Calculated properties

At the r²SCAN level, Sr2SnO4 (strontium orthostannate) [P4_2/ncm, tetragonal] (-1% [001] uniaxial strain) shows a median optical transition energy of 9.442 eV, a total energy per atom referenced to zero strain of 0.793 meV per atom and a uniaxial stress (tension positive) of -1.596 GPa.

According to HSE06+BSE, MgSnSSe [P63mc] has a median optical transition energy of 4.337 eV.